With TPSS, we obtain for Mo3AlC2 [P63/mmc] (remark: doubtful: it includes the strain energy of another functional's geometry) a heat of formation of -0.08 eV atom⁻¹.

Calculations on LuY7C3N [R3m] (under an applied pressure of 3 GPa) with PET-OMat-S (machine-learned potential) yield an average volume per atom of 21.2 Å3/atom.

With HSE, we obtain for Hg2MgS3 [Cm] (Cm-ordered) a median of the energy distribution of optical transitions of 6.292 eV and a ΔE relative to the Cc configuration of 2.017 meV atom⁻¹.

Calculations on hafnium titanate (HfTiO4) [P4/nmm] with LAK yield a calculated energy band gap of 1.88 eV. Experimentally, HfTiO4 (orthorhombic, Pbcn) has an optical gap of 3.42 eV (film, annealed, indirect allowed transition, XPS Hf:Ti 0.38:0.62, optical absorption).

Calculations on ZnCaGe2O6 [R-3] with MACE-MPA-0 (machine-learned potential) yield a bulk modulus K of 105 GPa.

Calculations on MoCa2O5 [I4mm] with DD-r2SCANH yield a calculated energy band gap of 6.48 eV.

With r²SCAN, we obtain for MoMnAs [P4/nmm] (+3% uniaxial strain along [100]) a mean density of states in a window of roughly ±0.4 eV centred on E_F of 0.557 states/eV per atom and a maximum local spin moment of 3.577 μ_B.

With HSE06+D3(BJ), we obtain for C5H4N2O2 [P21/m] (remark: doubtful) an effective mass of electrons of 2.72 m_0.

Calculations on Ni3Pt2Mn [Pmmm] (under an applied pressure of 12 GPa) with TM yield a magnetic moment of 0.83 μB per atom.

With GGA-PBEsol, we obtain for Al3Cu8CoTi4 [P4/mmm] ((001) in-plane biaxial strain of +1.6%) a strain component in the direction normal to (001) of -2.350 %.

Calculations on SnGaYSi [P4/mmm] ((110) in-plane biaxial strain of +3%) with MACE-MPA-0 (machine-learned potential) yield an average volume per atom of 22.2 Å3/atom.

Calculations on Nb4P5 [I4/m] (+0.5% biaxial strain in the (001) plane) with GGA-PBEsol yield an average volume per atom of 16.7 Å3/atom.

With SevenNet-l3i5 (machine-learned potential), we obtain for ZrTi5WN7 [R3m] a heat of formation of -1.48 eV atom⁻¹.

With SG4, we obtain for AlCu2Pt3 [Cmmm] an average volume per atom of 13.5 Å3/atom.

Calculations on SbInPAs [R3m] with r2SCAN+rVV10 (remark: doubtful: the cells may differ in a second way, such as a distortion that only some of them made, so their differences needn't come from the stated change) yield a mean density of states in a window of roughly ±0.2 eV centred on E_F of 0.135 states/eV per atom.

With HSE, we obtain for Al4AgCoRu3 [Fmm2] ((001) biaxial strain, ε_∥ = +3.6%, ε_⊥ = 0) (remark: doubtful: the average over energy may be far from the value at the Fermi level itself, and can even change the other way) a mean density of states in a window of roughly ±0.2 eV centred on E_F of 0.293 states/eV per atom.

Calculations on Ti3La4O12 [R-3] ((11-20) in-plane biaxial strain of -3%) with r²SCAN yield an effective mass of electrons of 1.31 m_0.

With GGA-PBEsol, we obtain for Sn2FeCa [Cmcm] an average volume per atom of 23.4 Å3/atom.

With B3PW91, we obtain for AlGaIn2N4 [Amm2] (+1% strain applied along the [100] axis) a calculated lowest direct band-gap energy E_dir of 2.166 eV and a median of the energy distribution of optical transitions of 8.073 eV.

With MACE-MPA-0 (machine-learned potential), we obtain for Ti3Hf3Y4O18 [Cm] a heat of formation of -3.46 eV atom⁻¹.

With SCAN, we obtain for NbTlAg2O4 [I-42m] (remark: doubtful: it relaxed to a cell whose proportions differ from the given one's by over 8%) a direction-averaged hole mass m_h (harmonic mean) of 1.500 m_0.

Calculations on Ti2Ni3 [Cmcm] (+3% uniaxial strain along [100], other dimensions held) with MEAM (force field) (remark: doubtful: it relaxed to a cell whose proportions differ from the given one's by over 8%) yield an energy difference ΔE with respect to the unstrained lattice of 5.234 meV atom⁻¹ and a tension-positive uniaxial stress of 4.109 GPa.

With PET-OMat-S (machine-learned potential), we obtain for CrPd2 [P21/m] (-2.4% biaxial strain in the (001) plane) an energy difference ΔE with respect to the unstrained lattice of 10.55 meV atom⁻¹ and a half-trace of the in-plane stress tensor (compression negative) of -5.043 GPa.

Calculations on Nb2FeCa3O9 [P-3m1] with r²SCAN yield a mean density of states in a window of roughly ±0.4 eV centred on E_F of 0.148 states/eV per atom, a spin polarization P close to the Fermi level of -92.44 % and a maximum local spin moment of 3.782 μ_B.